Q: What does ωB97M-V/SMD//B3LYP-D4 with 12 explicit outer waters give for the substitution of C2H6O2 for H2O in aqueous [Hf(OH)2(H2O)6]²⁺ to form [Hf(C2H5O2)(OH)(H2O)6]²⁺ (ligand, in any protonation state: ethylene glycol) (remark: not checked against measurements, and ωB97M-V/SMD's mean absolute error on binding constants is 2.5 log units)?
A: The log10 of the equilibrium constant at 25 °C is 0.8 and the standard Gibbs energy of reaction at 25 °C is -4.5 kJ/mol.

Q: What does r2SCAN-D4/SMD//B3LYP-D4 with 12 explicit outer waters give for the aqueous-phase conversion of [TeO(H3SiO4)(OH)4]⁻ to [TeO(H3SiO4)2(OH)3]⁻ by H4SiO4 with release of H2O (ligand, in any protonation state: silicate) (remark: not checked against measurements, and ωB97M-V/SMD's mean absolute error on binding constants is 2.5 log units)?
A: The log10 of the equilibrium constant at 25 °C is 0.7.